At the optB88-vdW//rev-vdW-DF2 level, the reaction Al(N(CH3)2)Cl2* → AlCl2* + N(CH3)2* on Al-terminated NiAl(100) (remark: the same calculation in rev-vdW-DF2 missed its lab check) shows an E_a from the adsorbed reactant of 0.86 eV and a transition-state energy referenced to the vapour-phase reactant of -2.30 eV.
At the binary-encounter-Bethe (BEB) theory on G0W0 levels//ωB97X-D3(BJ) level, gaseous GaMe2(NH2) (name: amidodimethylgallium) (remark: not checked against measurements) shows a total electron-impact ionization cross section Q_ion(10 eV) of 0.0708 Å², a total electron-impact ionization cross section Q_ion(12 eV) of 0.639 Å², a total electron-impact ionization cross section Q_ion(15 eV) of 1.88 Å², a total electron-impact ionization cross section Q_ion(20 eV) of 4.73 Å², a total electron-impact ionization cross section Q_ion(30 eV) of 8.64 Å² and a total electron-impact ionization cross section Q_ion(50 eV) of 11.8 Å².
According to r2SCAN, an O atom (bonded to 3 In and 1 Zn; 2.94 Å from the defect) at an O vacancy (charge 0; the missing O was bonded to 3 In and 1 Zn; nearest metals In at 2.0 Å, In at 2.1 Å, In at 2.5 Å, Zn at 2.8 Å and In at 3.0 Å) in amorphous In-Zn-O with In:Zn = 2:1 (remark: such values missed their lab check; a learned potential made the glass; it may ionize in a larger cell) has a C_Q(¹⁷O) of 2.40 MHz and an asymmetry parameter η of the electric field gradient tensor of 0.50.
At the DD-PBE0 on HSE06 geometries level, the Mg_Ga-B_Ga complex in wurtzite gallium mononitride (charge 0, spin 1/2, about C1 symmetry, nucleus: Mg with 4 N at 2.03 to 2.13 Å, part of the defect, 3.81 Å from the atom with the most spin) (remark: the isotropic part lacks core polarization) shows an isotropic hyperfine constant a(²⁵Mg) of 0.01 MHz and an anisotropic ²⁵Mg hyperfine coupling constant b (A∥ = a + 2b) of -0.07 MHz.
At the rev-vdW-DF2 level, the band of the O-H stretch of weakly hydrogen-bonded OH bonded to Si (the lower in wavenumber of 2 such; one mode per cell) at the reacting site after the step Sn-O-H* + HfCl4 → Sn-O-HfCl3* + HCl (earlier: SnCl4 binds at O-H and loses Cl as HCl, then H2O replaces the grafted group's Cl with OH, releasing HCl (three times)) on hydroxylated α-cristobalite SiO₂(101) (single silanols, 4.9 OH/nm²) (cell covering 1.6 square nanometres) (remark: not checked against measurements; the product may have lower forms) shows an integrated IR absorption intensity per cell, polarised along the surface normal of 230 km/mol.
At the transition-state theory with Eckart tunneling on r2SCAN-D4//ωB97X-D3(BJ) level, the gas-phase formation of Nb(CH₃O)₂F₃ and HF from Nb(CH₃O)F₄ and CH₃OH by protonolysis (remark: the same calculation in ωB97M-V missed its lab check on rates; overstated, as the saddle lies below the reactants) shows a log10 k at 100 °C (high-pressure limit, k in cm³ molecule⁻¹ s⁻¹) of -13.7, a log10 k at 200 °C (high-pressure limit, k in cm³ molecule⁻¹ s⁻¹) of -13.9, a log10 k at 300 °C (high-pressure limit, k in cm³ molecule⁻¹ s⁻¹) of -14.0 and a log10 k at 400 °C (high-pressure limit, k in cm³ molecule⁻¹ s⁻¹) of -14.0.
At the r2SCAN level, a recoiling In atom in InGaAs2 (CuAu-ordered zinc blende structure, bonded to 4 As, 144-atom cell at 0 K, kicked along [-0.48 -0.73 1], 14° from pointing at a bonded neighbour, on a line that passes 0.6 Å from the As atom 2.5 Å ahead, one trajectory after a recoil of 10.9 eV) (remark: not checked against measurements) shows a stored energy of the relaxed damage of 5.09 eV.
At the r2SCAN with semicore states level, a Zn atom (bonded to 4 O at 1.96 to 2.00 Å) (the lower in coupling of 2 such) in amorphous oxide with a metal composition of In:Ga:Zn = 1:4:1 (defect-free, melt-quenched sample 3) (remark: such values missed their lab check; a learned potential made the glass) shows a QCC C_Q for Zn-67 of 18.2 MHz.